DD-r2SCAN run on alpha-quartz SiO2 in P3221, As on Si's site next to a vacancy of Si, in its lowest form at each charge (remark: depends on the cell's size; the supercell may bias an open shell's anisotropy; not checked against measurements) finished: lowest principal value of the elastic dipole (positive if it expands the crystal) (charge +1, Fermi level at the valence band top) = -26.6 eV, middle principal value of the elastic dipole (positive if it expands the crystal) (charge +1, Fermi level at the valence band top) = 1.6 eV, highest principal value of the elastic dipole (positive if it expands the crystal) (charge +1, Fermi level at the valence band top) = 13.1 eV
r2SCAN run on bixbyite In₂O₃, substitutional Hf on the In site paired with an interstitial F atom (Hf_In–Fᵢ), minimum-energy configuration at every charge state (remark: not checked against measurements) finished: lowest principal value of the elastic dipole (positive if it expands the crystal) (charge 0) = 1.6 eV, middle principal value of the elastic dipole (positive if it expands the crystal) (charge 0) = 5.6 eV, highest principal value of the elastic dipole (positive if it expands the crystal) (charge 0) = 6.4 eV
r2SCAN run on Si, substitutional Bi paired with a native Si interstitial (Bi_Si–Siᵢ), minimum-energy configuration at every charge state finished: lowest principal value of the elastic dipole (positive if it expands the crystal) (charge +1, Fermi level at the valence band top) = 12.7 eV, middle principal value of the elastic dipole (positive if it expands the crystal) (charge +1, Fermi level at the valence band top) = 15.1 eV, highest principal value of the elastic dipole (positive if it expands the crystal) (charge +1, Fermi level at the valence band top) = 19.0 eV
HSE06 run on sapphire (Al₂O₃), substitutional Zn on the Al site paired with an O-site vacancy (ZnAl–VO), minimum-energy configuration at every charge state (remark: the supercell may bias an open shell's anisotropy; not checked against measurements) finished: lowest principal value of the elastic dipole (positive if it expands the crystal) (charge 0) = 2.3 eV, middle principal value of the elastic dipole (positive if it expands the crystal) (charge 0) = 5.0 eV, highest principal value of the elastic dipole (positive if it expands the crystal) (charge 0) = 9.4 eV
PBEsol run on InP, substitutional Hf on the In site paired with an In-site vacancy (HfIn–VIn), in the lowest-energy configuration along its migration path (remark: the same calculation in r2SCAN missed its lab check) finished: lowest principal value of the elastic dipole (positive if it expands the crystal) (charge -2, Fermi level at the valence band top) = -11.7 eV, middle principal value of the elastic dipole (positive if it expands the crystal) (charge -2, Fermi level at the valence band top) = -10.6 eV, highest principal value of the elastic dipole (positive if it expands the crystal) (charge -2, Fermi level at the valence band top) = -10.3 eV
r2SCAN run on HfO2 in Pca21, Mg on Hf's site next to Zr on Hf's site, in its lowest form at each charge (remark: not checked against measurements) finished: lowest principal value of the elastic dipole (positive if it expands the crystal) (charge -2, Fermi level at the valence band top) = 0.3 eV, middle principal value of the elastic dipole (positive if it expands the crystal) (charge -2, Fermi level at the valence band top) = 5.6 eV, highest principal value of the elastic dipole (positive if it expands the crystal) (charge -2, Fermi level at the valence band top) = 7.6 eV
r2SCAN run on ordered Hf₀.₅Zr₀.₅O₂ in Pc, substitutional La on the Zr site paired with an interstitial H atom (La_Zr–Hᵢ), ordered alloy, lowest-energy configuration for each charge state (remark: not checked against measurements) finished: lowest principal value of the elastic dipole (positive if it expands the crystal) (charge 0) = 16.6 eV, middle principal value of the elastic dipole (positive if it expands the crystal) (charge 0) = 19.5 eV, highest principal value of the elastic dipole (positive if it expands the crystal) (charge 0) = 21.9 eV
HSE06 run on monoclinic ZrO2 in P21/c, La on Zr's site next to N on O's site, in its lowest form at each charge (remark: the supercell may bias an open shell's anisotropy; not checked against measurements) finished: lowest principal value of the elastic dipole (positive if it expands the crystal) (charge +1, Fermi level at the valence band top) = 14.6 eV, middle principal value of the elastic dipole (positive if it expands the crystal) (charge +1, Fermi level at the valence band top) = 21.9 eV, highest principal value of the elastic dipole (positive if it expands the crystal) (charge +1, Fermi level at the valence band top) = 27.9 eV